First-principles data

1. K$_{2}$PbSnSb$_{2}$ in #156, at the lattice parameters of K$_{2}$PbSnAs$_{2}$: r²SCAN mean distance to the nearest neighbour 3.032 Å, mean distance from the Sb site to its 3 nearest neighbours 2.858 Å
2. ordered CuGa$_{0.5}$Al$_{0.5}$ in #12: HSE transverse speed of sound in a polycrystal 1.702 km/s, elastic Debye temperature 239.1 K
3. HgPb$_{3}$Sn$_{2}$Te$_{6}$ in #12: optB86b-vdW (remark: doubtful: it includes the strain energy of another functional's geometry) energy of formation -0.29 eV/atom
4. B$_{2}$AsP in #115: GGA-PBEsol shear modulus (Hill average) 143.7 GPa, Young's modulus (Hill average) 329.4 GPa, elastic constant C11 362.4 GPa, elastic constant C12 26.07 GPa, elastic constant C13 77.14 GPa
5. Sc$_{3}$Ni$_{2}$Zn in #123, -1.2% (100) biaxial strain: GGA-PBEsol (remark: without LO-TO splitting) top optical phonon 279 cm-1
6. NiB$_{4}$ in #166, -2% (0001) biaxial strain: GGA-PBEsol lowest optical phonon at the zone centre (negative if imaginary) 298.7 cm⁻¹
7. VO$_{2}$(R), uniaxial strain ∥ [110]: +2%, transverse dimensions constant: DFT-LDA net moment 0.31 μB/atom
8. MnCo$_{3}$Ni in #8: HISS (remark: doubtful: the cell isn't fully relaxed) net moment 2.20 μB/atom
9. In$_{4}$Ga$_{2}$P$_{5}$As in #156: PBEsol+D3 energy of formation -0.22 eV/atom
10. NbSiSb in #129: GGA-PBEsol lowest optical phonon at the zone centre (negative if imaginary) 110.8 cm⁻¹, resistivity from phonons at 300 K (in the basal plane) 17.36 μΩ cm, resistivity from phonons at 300 K (along c) 20.25 μΩ cm, electron-phonon coupling constant λ 0.095, electrons' mean free path at 300 K 23.97 nm
11. ordered Hf$_{2}$Nb$_{2}$In$_{0.5}$Ga$_{0.5}$ in #65: HSE volume 19.7 Å³/atom
12. ordered Cd$_{0.2}$Zn$_{0.8}$Te in #156, -2% (0001) biaxial strain: GGA-PBEsol lowest optical phonon at the zone centre (negative if imaginary) 14.94 cm⁻¹
13. SrTiPt$_{2}$Al in #119: r²SCAN lowest optical phonon at the zone centre (negative if imaginary) 103.6 cm⁻¹
14. AgBC$_{4}$N$_{4}$ in #215: DFT-LDA volume 17.7 Å³/atom
15. CoWMo$_{6}$ in #12: PET-OMat-S (machine-learned potential) (remark: not the ground state) shear modulus (Hill average) 101.3 GPa, Young's modulus (Hill average) 265.4 GPa, highest zone-centre vibration of the computed cell 253.2 cm⁻¹, Poisson's ratio (Hill average) 0.310, longitudinal speed of sound in a polycrystal 5.757 km/s, transverse speed of sound in a polycrystal 3.021 km/s
16. Ti$_{2}$NiAu in #99, +1.2% (100) biaxial strain: r²SCAN density of states within about 0.2 eV of the Fermi level 0.698 states/eV per atom, mean Fermi velocity 3.071 10⁵ m/s, energy relative to the unstrained cell 2.489 meV/atom, mean in-plane stress, positive in tension 2.157 GPa
17. Zn$_{4}$Si in #87, at the lattice parameters of Al$_{4}$Si: GGA-PBEsol density of states within about 0.2 eV of the Fermi level 0.321 states/eV per atom, Drude plasma energy (mean over directions) 9.691 eV, Drude plasma energy (in the basal plane) 9.708 eV, Drude plasma energy (along c) 9.659 eV, resistivity times mean free path, ρλ (mean over directions) 7.373 10⁻¹⁶ Ω m², resistivity times mean free path, ρλ (in the basal plane) 7.259 10⁻¹⁶ Ω m²
18. epsilon-Au$_{3}$In: TM density of states within about 0.2 eV of the Fermi level 0.301 states/eV per atom
19. MgZnO2 in P4/mmm, -0.5% uniaxial strain along [110]: PET-OMAD-S (machine-learned potential) energy relative to the unstrained cell 0.146 meV/atom, uniaxial stress, positive in tension -0.990 GPa
20. InAl$_{2}$As$_{2}$Sb in #8: GGA-PBEsol volume 26.5 Å³/atom
21. MgRuGa in #107: DFT-LDA volume 14.8 Å³/atom
22. BiSb$_{3}$STe$_{5}$ in #6, uniaxial [001] strain of +1.2%: r2SCAN+D3(BJ) volume 32.3 Å³/atom
23. ordered CaHf$_{0.5}$Zr$_{0.5}$Sb$_{0.5}$P$_{1.5}$ in #6, at 2 gigapascals: GGA-PBEsol density of states within about 0.2 eV of the Fermi level 0.199 states/eV per atom
24. SnGe$_{5}$P$_{6}$ in #8: DFT-LDA density of states within about 0.4 eV of the Fermi level 0.079 states/eV per atom
25. LaPtNiSi in #160, at the lattice parameters of LaPtNiAl: HSE calculated band gap 0.00 eV
26. YScAlN3 in P3m1, +2.4% uniaxial strain along [1-100]: LAK volume 11.8 Å³/atom
27. K2Na2TiTe4 in C222, +2% biaxial strain in the (100) plane: HSE calculated band gap 2.26 eV
28. ordered Ga$_{0.875}$Al$_{0.125}$S in #156: r2SCAN+D3(BJ) calculated smallest direct gap 2.249 eV
29. CsTlCu$_{2}$Br$_{3}$Cl in #1: r2SCAN+D4 mean electronic relative permittivity 3.420, long-wavelength refractive index (mean over directions) 1.849
30. VPd$_{2}$Al in #225, at the lattice parameters of VNi$_{2}$Al: GGA-PBEsol (remark: without LO-TO splitting) top optical phonon 385 cm-1
31. Co$_{2}$PtNiAlSi in #24: GGA-PBEsol density of states within about 0.4 eV of the Fermi level 0.998 states/eV per atom, highest zone-centre vibration of the computed cell 436.0 cm⁻¹, energy of mixing from Co2PtNiSi2 and Co2PtNiAl2 in the P-4m2 structure -8.940 meV/atom
32. BiNbO$_{4}$ in #15: r²SCAN static permittivity 59.9; vs experiment: BiNbO4 (phase not stated): static permittivity 41.5 (ceramic, at 4.8 GHz)